orthorhombic TaFeB (space group Pnma)
functional: DFT-r2SCAN
volume: 11.1 Å³/atom

CoRuAl2 (space group P4/mmm)
functional: DFT-r2SCAN
volume: 12.4 Å³/atom